Au4Ag2ZnCd (I4/mmm) was studied in TM, where its density of states within about 0.4 eV of the Fermi energy equals 0.287 states/eV per atom.

HfZrNb2V4Ge4 (I4mm) was studied in HSE (remark: without LO-TO splitting), where its highest-frequency Γ mode without LO–TO splitting equals 330 cm-1.

Within LDA, zinc-blende beryllium selenide is found to have a calculated E_gap of 2.41 eV. In the lab, it shows a band gap of 4.2 eV.

AsC2PTi4 (P-6m2) was studied in r2SCAN-L, where its density of states within about 0.2 eV of the Fermi energy equals 0.647 states/eV per atom.

D022-Al3Mg (I4/mmm) was studied in HISS, where its atomic volume equals 17.5 A^3/atom.

Within optB86b-vdW, GeHgS (P3m1) (+2.4% biaxial strain in (0001), no Poisson relaxation) is found to have a strain energy per atom of 5.484 meV atom⁻¹ and an avg. in-plane stress (+ = tension) of 1.408 GPa.

ordered RbIn0.5Al0.5S2 (P2/m) was studied in r²SCAN, where its calculated min. direct gap equals 2.518 eV.

fcc gold was studied in optB88-vdW, where its density of states within about 0.4 eV of the Fermi energy equals 0.286 states/eV per atom.

Within HSE, GeIn4S3 (I4/mmm) is found to have a density of states within about 0.2 eV of the Fermi energy of 0.229 states/eV per atom, a G_Hill of 35.51 GPa, an E_Hill of 90.40 GPa, an elastic modulus C11 of 119.7 GPa, an elastic modulus C12 of 38.23 GPa and an elastic modulus C13 of 38.55 GPa.

Within SG4, LaTiC (Pmmn) (on the lattice of LaScC) is found to have a calculated E_gap of 0.00 eV.

Within r2SCAN+D3(BJ), Na2SiSeO6 (R3) (remark: without LO-TO splitting) is found to have a highest-frequency Γ mode without LO–TO splitting of 784 cm-1.

Within HSE, Cu2GeTe4Zn (I-4) is found to have a calculated E_gap of 0.54 eV.